First-principles data

compound; space group; functional; ΔH_mix relative to Ni3Si4 (R-3m) and Ni3Ge4 (R-3m) [meV/atom]
Ni3Si2Ge2; Cm; PET-OMat-S (machine-learned potential); 22.20